First-principles data

DFT-PBE gives a neutral O monovacancy in rutile-type silicon(IV) oxide (calculated in a cell of 24 atoms) a mean outward shift of the defect site's first shell of neighbours of -0.042 Å and a largest shift of a host atom of 0.084 Å.
SevenNet-0+D3(BJ) (machine-learned potential) predicts that a neutral K vacancy in CsKF2 [P4/mmm] (32-atom cell, from the pure elements) has a formation energy of 3.83 eV.
MACE-MPA-0 (machine-learned potential) gives SrSnPb2 [P4/mmm, tetragonal] a shear modulus (Hill average) of 17.34 GPa, a Young's modulus (Hill average) of 44.35 GPa, a highest zone-centre vibration of the computed cell of 114.1 cm⁻¹, a Poisson's ratio (Hill average) of 0.279, a longitudinal speed of sound in a polycrystal of 2.611 km/s and a transverse speed of sound in a polycrystal of 1.446 km/s.
DFT-PBEsol gives a (110)-oriented B19 TiAu martensite surface (4.9 Å thick film) a density of states within about 0.2 eV of the Fermi level of 1.306 states/eV per atom, a spin polarisation near the Fermi level of 11.50 % and a largest spin moment on one atom of 0.674 μB.